Computed values

Ir2Ni5Ga [Fmmm, no. 69], Al replacing Ga, 1-in-4 replacement by r²SCAN -> lattice constant a 5.172 Å, lattice parameter b 7.134 Å, cell length c 10.26 Å, mean distance between the dopant and its 12 nearest neighbours 2.559 Å, volume change per atom -0.084 %
CaY2Au2CuIn3 [Cm], Pt substituting for Au, 1 in 6 by GGA-PBEsol -> density of states within about 0.4 eV of the Fermi energy 0.485 states/eV per atom